Relaxed structures from a DFT study of the gas-phase abstraction Al(C2H5)3 + NH2 → Al(C2H4)(C2H5)2 + NH3

They can include metastable forms and fragments. Learned potentials proposed many of the starting structures.

The products' complex (1 Al, 6 C, 17 H and 1 N atoms, doublet), relaxed in ωB97X-D3(BJ):
25
pbc="F F F"
Al -0.235 -0.339 -0.433
C 1.723 -0.401 -0.129
H 2.044 -1.438 0.083
H 2.216 -0.139 -1.085
C 2.256 0.529 0.973
H 3.359 0.547 1.036
H 1.902 0.222 1.974
H 1.935 1.575 0.822
C -0.934 1.143 -1.542
H -2.036 1.205 -1.453
H -0.752 0.916 -2.609
C -0.306 2.504 -1.2
H 0.789 2.486 -1.333
H -0.691 3.335 -1.818
H -0.485 2.79 -0.147
C -1.123 -2.141 -0.596
H -2.174 -2.023 -0.911
H -0.571 -2.655 -1.404
C -0.986 -2.822 0.701
H -1.828 -2.908 1.397
H -0.059 -3.335 0.975
H -0.936 -0.678 1.962
N -0.924 0.193 1.431
H -1.866 0.572 1.409
H -0.317 0.86 1.899
